DFT results

GeLi4O4 (No. 63) was studied in PBEsol, where its density equals 3.17 g/cm^3.
CoH4Th (No. 11) was studied in r2SCAN, where its computed E_gap equals 0.00 eV.
CaPd2Zn3 (No. 191) was studied in r2SCAN, where its total magnetic moment per atom equals 0.00 μ_B/atom.
When AgAsSe2 (rocksalt (B1), Fm-3m) is measured, the band gap is 0.9 eV. Within HSE06, AgAsSe2 (No. 14) is found to have a computed E_gap of 0.42 eV.
Within r2SCAN, Cl2CsO2V (No. 62) is found to have a density of 2.95 g/cm^3, a decomposition energy (negative if stable) of 17 meV per atom and an atomisation energy per atom of 4.44 eV per atom.
Within r2SCAN+U, Fe3Li5O8 (No. 166) is found to have a density of 3.95 g/cm^3, a decomposition energy (negative if stable) of 27 meV per atom and a DOS at EF of 0.02 per eV per atom.
Within r2SCAN, FeP2Th (No. 66) is found to have an atomic volume of 18.5 A^3/atom.
Within r2SCAN, Be2Ge2Th (No. 139) is found to have a total magnetic moment per atom of 0.00 μ_B/atom.
Within r2SCAN, As2Li2Pt (No. 164) is found to have a total magnetic moment per atom of 0.00 μ_B/atom.
AsCr2O8V (No. 38) was studied in r2SCAN, where its density equals 4.40 g/cm^3, its decomposition energy (negative if stable) equals 2 meV per atom and its atomisation energy per atom equals 5.24 eV per atom.
Experiment gives NaMnO2 (β, Pmmn) a density of 4.2 g/cm³. NaMnO2 (P21/c) was studied in PBE, where its density equals 4.18 g/cm^3, its decomposition energy (negative if stable) equals 50 meV per atom and its atomisation energy per atom equals 4.48 eV per atom.
Within r2SCAN, La2Mg3N4 (No. 164) is found to have a density of 4.83 g/cm^3, a decomposition energy (negative if stable) of 192 meV per atom and an atomisation energy per atom of 4.57 eV per atom.
Within r2SCAN+U, tetragonal CaO4W is found to have a total magnetic moment per atom of 0.00 μ_B/atom.
Within r2SCAN, the HfIr2SbSn2(0001) surface (No. 156) is found to have a surface energy per unit area of 0.71 J m⁻².
hexagonal antiperovskite Ba3NSb was studied in r2SCAN+rVV10, where its shear modulus equals 16 GPa and its tensile modulus equals 42 GPa.
Ba2InTaO6 (R-3m) was studied in r2SCAN, where its atomic volume equals 14.4 A^3/atom.
Ba2Br2Pd (No. 164) was studied in optB86b-vdW, where its density equals 4.98 g/cm^3 and its decomposition energy (negative if stable) equals 174 meV per atom.
ilmenite-type LiAsO3 (R-3) was studied in G0W0@r2SCAN, where its lowest direct QP gap from one-shot GW starting from r2SCAN equals 7.13 eV and its offset of the smallest direct gap above the band gap in G0W0 starting from r2SCAN equals 0.24 eV.
Within r2SCAN, BaCo2LaO6 (No. 129) is found to have a density of 6.98 g/cm^3, a decomposition energy (negative if stable) of 49 meV per atom and an atomisation energy per atom of 5.49 eV per atom.
SmFeO3 (R3c) was studied in r2SCAN, at 0 K, by one route, where its spontaneous polarisation equals 37.4 μC/cm².
Within r2SCAN, B2Cr2Si (No. 194) is found to have a shear modulus of 131 GPa and a tensile modulus of 326 GPa.
PbS2Sn (No. 166) was studied in HSEsol, where its formation enthalpy equals -0.47 eV per atom.
V2GaN (P63/mmc) (no spin) was studied in r2SCAN, where its density equals 6.69 g/cm^3, its atomisation energy per atom equals 5.10 eV per atom and its DOS at EF equals 0.756 per eV per atom.
K3P (No. 194) was studied in PBE, where its formation enthalpy equals -0.23 eV per atom.